With MACE-MPA-0 (machine-learned potential), we obtain for a neutral Pd-on-Pt antisite (site 2 of 2) in PtPdSe2S2 (P-1) (24-atom cell, from the pure elements) (remark: doubtful: it includes the strain energy of another functional's geometry) a defect formation energy of -0.1 eV.

Calculations on V_Fe× in CdI2-type ferrous iodide (supercell of 24 atoms, under iodine-rich conditions) with rev-vdW-DF2 yield a defect formation energy of -1.2 eV.

Calculations on Sc_Sb× in ScGe2SbTe5 (P3m1) (supercell size: 36 atoms, reference: pure elements) with LDA (remark: doubtful: it includes the strain energy of another functional's geometry) yield a defect formation energy of -2.6 eV.

Calculations on Li_i× in Sn3Si5 (P-43m) (supercell of 32 atoms, under tin-rich conditions) with r²SCAN yield a defect formation energy of 0.2 eV.